Calculated properties

HSE gives SrNiCuSi (space group R3m) (remark: doubtful: it includes the strain energy of another functional's geometry) a heat of formation of -0.38 eV/atom.
r²SCAN gives Ti3NbSi2 (space group Cmmm) a heat of formation of -0.57 eV/atom.